Formula	Space group	System	Theory	Remark	Result
monoclinic ZnMnCdMg3O6	Cm	-	DFT-PBEsol	-	density of states within about 0.4 eV of the Fermi level 0.063 states/eV per atom; spin polarisation near the Fermi level 66.65 %; largest spin moment on one atom 4.298 μB; energy of mixing from Mg3CdZn2O6 and Mg3CdMn2O6 in the Cm structure -1.234 meV/atom
monoclinic ordered Ge0.5Si0.5O2	C2	-	DFT-PBEsol	-	formation energy -2.29 eV per atom
(1 0 0)-oriented triclinic Fe2BaP2O8 surface	P-1	12.1 Å slab	DFT-r2SCAN	doubtful: it includes the strain energy of another functional's geometry	surface energy 0.58 J/m²
monoclinic NiPdSi2	P21/m	substitutional indium impurity at the palladium site (In_Pd), on 1 of 8 sublattice sites	PET-OMAD-S (machine-learned potential)	-	substitution energy 3.03 eV